Computed values

1. polar Pca2₁ HfO2 containing Pb on 9.38% of cation sites together with compensating O-site vacancies on 4.69% of O sites, σ = 0, Hf29Pb3O61 SQS (one configuration), homogeneous P reversal through Pbcm, O anions traversing the metal planes: HSE06 on r²SCAN+rVV10 geometries (remark: not checked against measurements) switching barrier 152.9 meV per formula unit